First-principles data

A Cl atom (bonded to Ga, and to Ti of the surface) of intact adsorbed GaCl3 on clean TiN(100) surface (θ = 0.86 nm⁻²) was studied in PBEsol ΔSCF on r2SCAN+rVV10 geometries (remark: its lab check passed, but had no case like this; partly dissociated, with a bond stretched by over 18%; at best metastable, as a reacted form is lower), where its Cl 2p3/2 core-level binding energy (CLBE, Fermi-level reference, aligned to one measured peak) equals 198.43 eV.